At the ωB97M(2) with measured sublimation enthalpies and rev-vdW-DF2's formation energy of the solid level, the reaction Co(acac)3(g) + 9/2 SiH2I2(g) → CoSi2(s) + 5/2 SiI2(g) + 9/2 C2H2(g) + 6 CO(g) + 21/2 H2(g) + 4 I(g) (acac: acetylacetonate) (remark: the same calculation in ωB97M-V missed its lab check) shows a ΔH_r at 298 K of 25.85 eV.
At the RPBE + harmonic transition-state theory on rescaled r2SCAN geometries and vibrations level, C(i) diffusion in cubic W in Im-3m (P_CH4 = P_H2 = 1 bar, hypothetical dilute solution with compound formation suppressed) (remark: the same calculation in r2SCAN missed its lab check on diffusivities) shows a log₁₀[Φ/(atoms m⁻¹ s⁻¹)] at 100 °C of -31.6, a log₁₀[Φ/(atoms m⁻¹ s⁻¹)] at 400 °C of -5.2 and a log₁₀[Φ/(atoms m⁻¹ s⁻¹)] at 800 °C of 7.3.
According to HISS, Re on Si's site in zinc-blende SiGe in F-43m (an ordered alloy, net spin 1 μB at charge 0 and 0 μB at charge -1) has a mass-weighted lattice relaxation ΔQ between the 0 and -1 charge states of 0.75 amu^½ Å and a ΔR_max between charge states 0 and -1 of 0.03 Å.
According to B2GP-PLYP-D3(BJ)//ωB97X-D3(BJ), dissociative electron attachment to gas-phase AsF yielding F⁻ and As (remark: not checked against measurements) has a thermodynamic threshold energy at 0 K of 0.82 eV.
According to r2SCAN, B2 MgAu in Pm-3m has an a of 3.2705 Å. Measurements on MgAu (Pm-3m) find a = 3.26 Å (CsCl type).
According to ωB97M-V//r2SCAN+rVV10, the reaction Ni(CH3COO)* + CH3COOH(g) → Ni(CH3COO)2* + H* (on O) at a top Ni atom (originally bonded to 5 O) on NiO(100) at zero adsorbate coverage (periodic surface cell, 1.38 nm² in area) (remark: not checked against measurements) has a reaction energy of the ligand's uptake of -0.80 eV.
At the HSE06 (partly with r2SCAN force constants) + T-matrix and Boltzmann transport level, Li at an interstitial site in corundum-type Ga2O3 (+1 charge state, 1 × 10²⁰ defects per cm³, excluding scattering by free carriers, isotropic average) (remark: the same calculation in r2SCAN missed its lab check on dopants that give free carriers; the defect's scattering is probably a little low) shows a κ_lat at 300 K with defect-induced IFC changes alone (defect mass set to zero) of 13.8 W/(m K).
At the r2SCAN level, substitutional C on the O site in hexagonal La2O3 (most stable configuration of each charge state) (remark: not checked against measurements) shows a relaxation volume of the defect with charge 0 of 7.7 Å3.
At the r2SCAN+rVV10 level, tetragonal (P42/nmc) ZrO2 with La on 3.12% of the cation sites, Ga on 3.12% of the cation sites and compensating vacancies on 1.56% of the O sites (stress-free, one quasi-random Zr30LaGaO63 cell) shows an ECN(O) of 3.3 and a mean bond length of oxygen atoms of 2.145 Å.
According to LAK on r2SCAN geometries, an O atom (bonded to 1 In, 1 Ga and 1 Zn at 1.84 to 2.04 Å) in InGaZnO4 in a low-density amorphous state at 4.75 g/cm³ (defect-free, melt-quenched sample 4) (remark: such values missed their lab check; a learned potential made the glass) has a ¹⁷O quadrupole coupling constant (C_Q) of 4.52 MHz.
According to r2SCAN+rVV10, the reaction Si-C + HF → Si-F + H-C of one molecule with one Si-C bond in hydrogenated amorphous silicon carbonitride (a-SiCN:H, 39 at.% H, Si36N22C28H54 cell) (at one 1.87 Å bond picked for a low transition state, with the attacked Si bonded to 4 C, and the leaving C to 1 H and 3 Si at angles of 85°, 104° and 123° to the bond, with the molecule beside it, before it reacts) (remark: the glass is a bond-switching model) has a r(Si_attacked–C_leaving) of 1.87 Å, an interatomic distance from the attacked Si center to the F of the reacting molecule of 4.43 Å, a distance d(F–H) between the molecule's F and the H being transferred of 0.99 Å and a separation between the departing carbon and the hydrogen being transferred of 4.55 Å.
At the scalar-relativistic r2SCAN level, a neutral P atom interacting with a neutral Tc atom in vacuum (spin treatment: unrestricted, state: lowest found) shows a net number of unpaired electrons at 1.8 Å of 2 and a net number of unpaired electrons at 2 Å of 4.
According to PBE0-D3(BJ)//ωB97X-D3(BJ), the gas-phase dissociative ionization e⁻ + 4-CF3C6H4NH2 → C6H6N (SMILES Nc1cc[c]cc1) + CF3⁺ + 2 e⁻ (parent molecule: 4-(trifluoromethyl)aniline) has a thermodynamic threshold energy at 0 K of 13.77 eV.
At the ωB97M-V//ωB97X-D3(BJ) level, gaseous CaI (name: calcium monoiodide) shows a Ca 4s character of the excess-electron orbital in the relaxed anion of 85 %, an I 5p character of the excess-electron orbital in the relaxed anion of 4 %, a residual weight of the relaxed anion's extra-electron orbital after projecting out the occupied free-atom shells of 9 % and an RMS orbital radius of the additional electron in the relaxed negative ion of 2.8 Å.
According to RPBE//rev-vdW-DF2, Rh(111) with an adlayer of P atoms (slab area 1.01 × 10⁻¹⁴ cm² per cell) (remark: the surface itself rearranges; lies above a mixture of thinner and denser layers in rev-vdW-DF2) has an average formation energy per adsorbate at a coverage of 17.9 nm⁻², relative to gas-phase PH3 and H2 of -0.41 eV.
At the ωB97M-V//ωB97X-D3(BJ) level, gaseous Mo(O)EtCl (name: chloro(ethyl)oxomolybdenum) (remark: a ground state's spin is unsure) shows an E_el(S = 1) − E_el(S = 0) of 0.04 eV.